an O vacancy near the (1-100)-oriented 4H-SiC/SiO2 interface (0.4 Å into the amorphous SiO2 from interface 1, at a site bonded to 2 Si) was studied in TASK (remark: one site in one model; shallow levels aren't counted; its rebonding leaves an atom further out short of a bond; involves a charge that breaks a bond of the interface's own), where its equilibrium charge state for E_F = E_VBM of 4H-SiC equals 0.00 e and its equilibrium charge state at E_F = E_C in 4H-SiC equals -1 e.